First-principles data

We ran r²SCAN+rVV10 on a surface Si atom (bonded to 3 Si, and to N of the adsorbate; 0.4 Å below the adsorbate-free surface's top heavy atom; one of 2 alike) beside intact adsorbed ZrCp(NMe2)3 on p(2×2) asymmetric-dimer reconstruction of clean Si(100) (coverage 0.85 × 10¹⁴ cm⁻²) (remark: partly dissociated, with a bond stretched by over 18%) and found that its smallest bonded Si–Si distance is 2.34 Å, its longest Si–Si bond is 2.37 Å and its d(Si–N_ads) is 1.87 Å.

We ran rev-vdW-DF2 on AlH(CH3)Cl adsorbed on Al/Sc-terminated Al3Sc(111) (remark: some starts fell apart, so it may be short-lived) and found that its shortest adsorbate-surface Al-Al bond length is 2.64 Å, its smallest bond length between Al of the adsorbate and Sc of the surface is 3.10 Å, its smallest bond length between Cl of the adsorbate and Sc of the surface is 2.61 Å, its smallest bond length between H of the adsorbate and Al of the surface is 1.79 Å, its length of the Al–C bond in the adsorbed state is 1.96 Å and its length of the C–H bond in the adsorbed state is 1.10 Å.

When the gas-phase dissociative electron attachment e⁻ + CoOI2 → CoI2 + O⁻ is calculated with CCSD(T)//ωB97X-D3(BJ) (remark: not checked against measurements; a ground state's spin is unsure), the thermodynamic energy threshold E_thr at 0 K is 0.56 eV.

When Re on Ga's site in β-Ga2O3 in C2/m (on the 4i site with 6 O neighbours at a mean 2.00 Å) is calculated with DD-RSH-CAM (remark: a further charge may be stable; the carriers may be the host's own; a charge may not be stable), the maximum stable charge state is 4 e.